compound & system & theory & remark & ¹⁷O NMR quadrupolar coupling parameter C_Q [MHz] & electric field gradient asymmetry parameter \\
\hline
low-density amorphous InGaZnO4 (5.53 g/cm³) & O atom (neighbours Ga at 1.80 Å (which has 4 O), Zn at 1.95 Å (4 O), In at 2.08 Å (3 O); 1.72 Å from the defect) at an O vacancy (charge 0; the missing O was bonded to 3 In and 1 Ga; nearest metals In at 2.2 Å, Ga at 2.2 Å, In at 2.4 Å, In at 2.8 Å and In at 3.0 Å) & HSE06 on r²SCAN geometries & such values missed their lab check; a learned potential made the glass & 4.30 & 0.57 \\